At the r2SCAN level, RbGaO2 [Pbca, no. 61] shows a calculated energy band gap of 3.83 eV.
At the r2SCAN level, ScZr4Se8 [R-3m, no. 166] shows a shear modulus of elasticity of 38 GPa and a Young's modulus of elasticity of 94 GPa.
According to r2SCAN, Y4S3 [Cmmm, no. 65] has a net spin moment of 0.00 Bohr magnetons per atom.
At the r2SCAN level, AgIn2AsS2 [I-4m2, no. 119] shows a shear modulus of elasticity of 19 GPa and a Young's modulus of elasticity of 51 GPa.